DFT results

HSE06 predicts that an Al dangling bond (backed by three N) with added H near the interface of Si3N4 on the polar faces of Al0.25Ga0.75N (0.7 Å into the Al0.25Ga0.75N from interface 1, the metal face, (0001), of Al0.25Ga0.75N against Si3N4) (remark: one site in one model; a lower structure may be missing; a form with H as a separate proton is probably lower; not checked against measurements) has a hydrogen binding energy relative to the interstitial 5.8 Å inside Al0.25Ga0.75N, with the Fermi level at the valence band maximum of Al0.25Ga0.75N (positive if bound) of -3.62 eV.